Simulation summary

[ωB97M-V/SMD//B3LYP-D4 with no outer waters] [Zn(CH₂N₅)(OH)(H₂O)₃]⁰(aq), distorted trigonal bipyramidal, singlet, ligand bound by 1 ring N; ligand, in any protonation state: 5-aminotetrazolate: IAO-derived charge on the zinc atom = 1.54 e, intrinsic atomic orbital charge on the 5-aminotetrazolate ligand = -0.77 e, hydroxide ligand IAO charge = -0.83 e, average intrinsic atomic orbital (IAO) charge per coordinated water molecule = 0.02 e, most positive IAO partial charge among the hydrogen atoms = 0.435 e